methylated a-SiO<sub>2</sub> representing SiOCH, with surface densities of 2.8 nm⁻² for Si-CH<sub>3</sub> and 1.4 nm⁻² for OH, inhibitor layer of acetic acid (bound by AcOH + OH* → C2H3O2* + H2O), 1.45 nm² supercell | r²SCAN+rVV10 (remark: this method missed its lab check on layers' densities and losses; another form might fill its gaps; one patch of a glass that a learned potential made; the slab may have a lower form) | θ<sub>sat</sub>, until sites run out or further molecules gain over 0.6 eV less than the first 0.7 molecules per nm²